DFT results

[DFT (r2SCAN)] GaNaO₄Zn₂ (I4̄2m, tetragonal): formation energy from the elements = -1.84 eV per atom
[DFT (LDA)] CoCrHf (Amm2, orthorhombic), manganese at the cobalt position (next to 2 Co, 4 Cr and 6 Hf), site fraction 1/12: electronic density of states near the Fermi level (within about 0.4 eV) = 1.134 states/eV per atom
[DFT-PBEsol] Fe₅O₈, (110)-oriented slab, ~10 Å thick, outermost O replaced by Se: workfunction = 5.51 eV
[DFT-PBEsol] CaCoGa₄Ni₂(112̄0) slab (R3̄m, rhombohedral), t_film = 4.0 Å: electronic density of states near the Fermi level (within about 0.2 eV) = 0.865 states/eV per atom
[rVV10] HInS (P1̄, triclinic), chlorine at the sulfur position, site fraction 1/8: substitutional energy = 0.39 eV
[DFT (LDA)] Pb4Sn2S3Se3 (Pmm2) (remark: doubtful: the k-points may have missed a band edge, or a crossing of bands): theoretical occupied-unoccupied gap = 0.121 eV
[DFT (r2SCAN)] rhombohedral KNbO₃, silicon at the oxygen position, site fraction 1/21: theoretical largest energy gap near the Fermi level = 1.121 eV, theoretical occupied-unoccupied gap = 0.786 eV
[DFT-PBEsol] Heusler Co₂FeSi, tin at the iron position, dopant: Sn, 12.5%: electronic density of states near the Fermi level (within about 0.4 eV) = 1.034 states/eV per atom, near-EF spin polarization = -63.93 %, total spin magnetic moment of the cell = 38.66 μ_B, largest local spin magnetic moment μ_spin = 2.778 μ_B
[DFT (r2SCAN)] Sn2GeSi3C2 (Pm): electronic density of states near the Fermi level (within about 0.4 eV) = 0.175 states/eV per atom
[hybrid DFT (HSE06)] ZrS2Br2, neutral S vacancy (site 1 of 2) in a sheet, 30-atom cell: vertical height h between the lowest and highest atoms = 3.973 Å, greatest distance moved by any host atom = 1.038 Å
[DFT (LDA)] Ba₂CaO₄Sr (P4/mmm, tetragonal): atomic volume = 17.9 Å³ per atom
[DFT-PBEsol] OZr₄ (Pm3̄m, cubic), neutral missing zirconium atom (14-fold site), 40-atom host supercell, O-rich regime: E_form = 0.86 eV
[DFT-PBEsol] BiKS₂(112̄0) slab (P3̄m1, trigonal), t_film = 8.1 Å: surface energy σ = 0.38 J m⁻²
[r2SCAN+rVV10] MoTa₆ (R3̄, rhombohedral): atomic volume = 17.5 Å³ per atom
[DFT (r2SCAN)] CuO₄W(001) slab (P2₁/c, monoclinic), t_film = 7.9 Å (remark: not the ground state): magnetic moment per atom = 0.17 Bohr magnetons per atom
[LC-ωPBE] ordered Si₀.₅Ge₀.₄Sn₀.₁ (Cm, monoclinic): theoretical largest energy gap near the Fermi level = 4.738 eV, theoretical occupied-unoccupied gap = 4.738 eV
[DFT (r2SCAN)] CoMn₃ (P6₃/mmc, hexagonal): electronic density of states near the Fermi level (within about 0.4 eV) = 1.063 states/eV per atom
[DFT-PBEsol] Ag₄Ti(100) slab (I4/m, tetragonal), t_film = 12.8 Å: workfunction = 4.47 eV
[DFT (r2SCAN)] AlAsGa₂N₂ (Pm, monoclinic), neutral arsenic on the gallium site (site 1 of 4), 24-atom cell, chemical potentials of the pure elements: E_form = 2.82 eV
[SOGGA] CrNb₄Si₃(101) slab (I4/mcm, tetragonal), t_film = 10.9 Å: electronic density of states near the Fermi level (within about 0.2 eV) = 0.692 states/eV per atom
[HISS] Ba₃MoO₆ (R3̄, rhombohedral): theoretical largest energy gap near the Fermi level = 4.468 eV, theoretical occupied-unoccupied gap = 4.468 eV
[DFT (r2SCAN)] Ir₃Ni (P6̄m2, hexagonal): unit-cell parameter a = 2.705 Å, cell length c = 8.492 Å, mass density = 19.60 g cm⁻³, mean nearest-neighbour distance = 2.600 Å, separation of the closest pair of atoms = 2.565 Å
[DFT (LDA)] thortveitite (Sc2Si2O7) (C2/m), Re substituting for Sc, 1 in 8: total spin magnetic moment of the cell = 2 μ_B, largest local spin magnetic moment μ_spin = 1.648 μ_B
[SOGGA] NaLiH2S2 (C2), I substituting for S, 1 in 8 (remark: doubtful): substitutional energy = 1.73 eV